DFT results

## NbTe$_{4}$Ti (space group #10)
r2SCAN+rVV10 results
reflectance at 450 nm: 33 %
reflectance at 550 nm: 34 %
reflectance at 633 nm: 31 %
reflectance at 650 nm: 32 %

## Ag$_{4}$Zn (space group #71)
DFT (r2SCAN) results
Drude plasma energy ħΩ_p: 8.56 eV
Fermi velocity v$_{F}$ (rms): 13.6 ×10⁵ m/s
resistivity–mean free path product (ρλ): 9.43 ×10⁻¹⁶ Ω m²
minimum plasma energy ħω_p: 8.43 eV
largest principal plasma frequency: 8.81 eV
figure of merit ρλ along the optimal transport axis: 8.99 ×10⁻¹⁶ Ω m²

## high-temperature BaGeO$_{3}$
DFT (r2SCAN) results
conduction-band density-of-states effective mass: 0.43 m_0
electron effective density of states (Nc) at room temperature: 7.1e+18 cm^-3
energy offset of the second conduction band from the first: 0.91 eV
hole effective mass: 6.1 m_0
hole DOS effective mass: 11 m_0
effective DOS N$_{v}$ (T = 300 K): 9.1e+20 cm^-3

## F$_{2}$RbTl (space group #26)
r2SCAN shifted to the HSE06 gap results
n$_{∞}$: 1.75
electronic contribution to the dielectric constant: 3.06
real refractive index (589 nm): 1.80
long-wavelength birefringence: 0.027
optical birefringence at 589 nm: 0.040
Abbe number V$_{d}$: 22